First-principles data

## Ta2Si (ditantalum silicide) (I4/mcm), +2% biaxial strain in (100), no Poisson relaxation
MACE-MPA-0 (machine-learned potential) results
elastic strain energy: 20.77 meV atom⁻¹
average of the two in-plane principal stresses (tension taken as positive): 9.909 GPa